{"formula": "orthorhombic La2Ni5Ga3", "sg": "Ibam, #72", "xc": "r²SCAN", "plasma frequency [eV]": 2.89, "rms Fermi velocity [×10⁵ m/s]": 2.81, "resistivity times mean free path [×10⁻¹⁶ Ω m²]": 17.9, "lowest plasma frequency [eV]": 2.59, "highest plasma frequency [eV]": 3.13, "resistivity times mean free path along best axis [×10⁻¹⁶ Ω m²]": 15.9}
{"formula": "Y2MgCo2", "sg": "C2/c", "xc": "r²SCAN", "plasma frequency [eV]": 1.59, "rms Fermi velocity [×10⁵ m/s]": 2.41, "resistivity times mean free path [×10⁻¹⁶ Ω m²]": 51.7, "lowest plasma frequency [eV]": 1.26, "highest plasma frequency [eV]": 1.76, "resistivity times mean free path along best axis [×10⁻¹⁶ Ω m²]": 41.0}
{"formula": "Ba2SnBiSb", "sg": "Pmmn", "xc": "r2SCAN+rVV10", "plasma frequency [eV]": 2.92, "rms Fermi velocity [×10⁵ m/s]": 5.50, "resistivity times mean free path [×10⁻¹⁶ Ω m²]": 37.1, "lowest plasma frequency [eV]": 1.58, "highest plasma frequency [eV]": 3.89, "resistivity times mean free path along best axis [×10⁻¹⁶ Ω m²]": 28.0}
{"formula": "WMn3B4", "sg": "Pm", "xc": "r²SCAN", "plasma frequency [eV]": 2.72, "rms Fermi velocity [×10⁵ m/s]": 3.36, "resistivity times mean free path [×10⁻¹⁶ Ω m²]": 23.7, "lowest plasma frequency [eV]": 2.59, "highest plasma frequency [eV]": 2.89, "resistivity times mean free path along best axis [×10⁻¹⁶ Ω m²]": 20.7}
{"formula": "Ba2ZnIn4Ga3", "sg": "P-4m2", "xc": "r²SCAN", "plasma frequency [eV]": 3.95, "rms Fermi velocity [×10⁵ m/s]": 7.41, "resistivity times mean free path [×10⁻¹⁶ Ω m²]": 25.1, "lowest plasma frequency [eV]": 2.64, "highest plasma frequency [eV]": 4.46, "resistivity times mean free path along best axis [×10⁻¹⁶ Ω m²]": 20.3}
{"formula": "trigonal SrMgPd2Ge2", "sg": "P-3m1, #164", "xc": "r²SCAN", "plasma frequency [eV]": 5.22, "rms Fermi velocity [×10⁵ m/s]": 7.33, "resistivity times mean free path [×10⁻¹⁶ Ω m²]": 13.7, "lowest plasma frequency [eV]": 2.51, "highest plasma frequency [eV]": 6.14, "resistivity times mean free path along best axis [×10⁻¹⁶ Ω m²]": 10.2}
{"formula": "Ru2PdGa3", "sg": "P4/mmm", "xc": "r²SCAN", "plasma frequency [eV]": 5.30, "rms Fermi velocity [×10⁵ m/s]": 6.76, "resistivity times mean free path [×10⁻¹⁶ Ω m²]": 12.7, "lowest plasma frequency [eV]": 3.76, "highest plasma frequency [eV]": 5.93, "resistivity times mean free path along best axis [×10⁻¹⁶ Ω m²]": 10.1}
{"formula": "orthorhombic YPdAl4", "sg": "Cmcm, #63", "xc": "r²SCAN", "plasma frequency [eV]": 4.29, "rms Fermi velocity [×10⁵ m/s]": 6.40, "resistivity times mean free path [×10⁻¹⁶ Ω m²]": 18.3, "lowest plasma frequency [eV]": 2.87, "highest plasma frequency [eV]": 5.22, "resistivity times mean free path along best axis [×10⁻¹⁶ Ω m²]": 12.8}